1. Ba3LaMn2O8 (Amm2, no. 38): HSE06 hybrid DFT theoretical energy band gap 0.00 eV
2. Y4InGe3 (Pmm2, no. 25): r2SCAN meta-GGA elastic stiffness constant C44 49.3 GPa, elastic stiffness constant C55 35.8 GPa, elastic stiffness constant C66 84.6 GPa
3. AgTiF6 (P-1, no. 2): r2SCAN meta-GGA hole mass 42° off the (010) normal 4.5 mₑ, hole mass 27° off the ab-plane normal 16 mₑ, valence-band hole effective mass at an angle of 23° to a 23 mₑ
4. Ti2Pt2Cu2InAl (P-4m2, no. 115): r2SCAN meta-GGA optical absorption per unit volume of a small spherical particle in water between 400 and 700 nm 13 μm²/μm³, optical absorption per unit volume of a small spherical particle in water between 700 and 1350 nm 3.7 μm²/μm³
5. Rb2SrThO4 (P2/m, no. 10): r2SCAN meta-GGA electron effective mass m* 0.57 mₑ
6. TeSe (P1): r²SCAN+rVV10 Se–Se nearest-neighbor distance 2.42 Å, shortest Te–Se bond length 2.60 Å
7. ScRh6SiAs3 (P-6m2): r2SCAN meta-GGA G-modulus 69.6 GPa, Young's modulus E 188 GPa, Poisson's ratio 0.35, density 9.29 g/cm^3, bulk modulus B 207 GPa, universal anisotropy index A^U 0.16
8. K3CdF6 (P21/c): r2SCAN meta-GGA principal EFG component Vzz at the Cd site -2.01 ×10²¹ V/m², Cd-site field-gradient asymmetry parameter 0.55
9. Sr4Mg3Ga (P4/mmm, no. 123): r2SCAN meta-GGA bulk modulus B 23 GPa
10. Cu10Sb3 (P63/m): r2SCAN meta-GGA (remark: metallic, and in good metals electrons carry most of the heat) ratio of bulk to shear moduli (K/G) 3.18, longitudinal speed of sound 4.26 km s⁻¹, vt 2.00 km s⁻¹, vm 2.25 km s⁻¹, Debye temperature (ΘD) 277 K, κph,min 0.78 W/(m K)
11. TaWIr6 (P-6m2): r2SCAN meta-GGA bulk modulus B 366 GPa
12. Cu2HgSnTe2Se2 (C2): HSE06 + spin-orbit coupling electron effective mass m* 0.06 mₑ